NaAuI4O12 (P1), Ge substituting for I (site 2 of 4), 1 in 8 by PBEsol => net spin moment of the cell 1 μB, largest spin moment on one atom 0.195 μB
K4Ta3BiO12 (#229), point defect V_{Ta}^{×}, 40-atom simulation cell by HISS (remark: doubtful: the run may have ended in a false, metastable or unconverged electronic or spin state) => theoretical widest gap near the Fermi level 1.343 eV, theoretical gap between filled and empty levels 0.000 eV, largest spin moment on one atom 0.787 μB
Zr2Co2Sn (P4/mbm) by PET-OMat-S (machine-learned potential) => energy of formation -0.43 eV per atom
chalcopyrite AgAlSe2, point defect Pb_{Ag}, 1 in every 10 substituted by optB86b-vdW (remark: doubtful: it includes the strain energy of another functional's geometry) => substitution energy 1.34 eV
austenite (Fe), point defect Zn_{Fe}, 1 in every 27 substituted by HSE06 (remark: doubtful: it includes the strain energy of another functional's geometry) => substitution energy 0.04 eV
SnSi15 (#156), point defect Si_{i}^{×}, 64-atom simulation cell by GFN1-xTB (tight binding) (remark: doubtful: a label or description may not fit the structure that was computed) => density of states within about 0.4 eV of the Fermi level 0.142 states/eV per atom
TiCo2Al2 (#160), point defect Au_{Co} (next to 6 Al and 6 Co), 1 in every 14 substituted by PBEsol => lattice constant a 2.759 Å, lattice constant c 30.16 Å, mean distance from the doped site to its 12 nearest neighbours 2.711 Å, change in volume per atom 1.879 %
Nb2CrMn (#123), point defect Cr_{Nb}^{×}, 32-atom simulation cell by LDA => density of states within about 0.4 eV of the Fermi level 0.751 states/eV per atom